r²SCAN run on interstitial hydrogen near the SiO₂-on-Si₀.₇₅Ge₀.₂₅(001) interface, Si₀.₇₅Ge₀.₂₅ strained to Si, within amorphous SiO₂, 1.9 Å off interface 2, attached to 1 O in charge state q = +1, to 1 Si in charge state q = -1 (remark: one site in one model; a lower state of another sort isn't counted; its depth differs with its charge; the same calculation in HSE06 missed its lab check) finished: transition level above valence band of Si0.75Ge0.25 (+1/-1) = 0.32 eV
HISS run on Si dangling bond (backed by two Ge and one Si) with Al in place of the Si near the interface of HfO2/SiO2 on Si0.75Ge0.25(001) strained to Si, 0.6 Å into the Si₀.₇₅Ge₀.₂₅ from interface 4, lower (001) face of Si₀.₇₅Ge₀.₂₅ against SiO₂ (remark: one site in one model; one charge is only metastable; the same calculation in HSE06 missed its lab check) finished: transition level above valence band of Si0.75Ge0.25 (0/-1) = 1.36 eV
HSE06 run on interstitial H near the interface of pseudomorphic Si on Si0.75Ge0.25(001), 1.3 Å into the Si from interface 1, bonded to 2 Si at charge +1, bonded to 1 Si at charge -1 (remark: one site in one model; this method missed its lab check) finished: transition level above valence band of Si0.75Ge0.25 (+1/-1) = 0.58 eV, transition level below conduction band of Si0.75Ge0.25 (+1/-1) = 0.43 eV, transition level above valence band of Si (+1/-1) = 0.75 eV, transition level below conduction band of Si (+1/-1) = 0.23 eV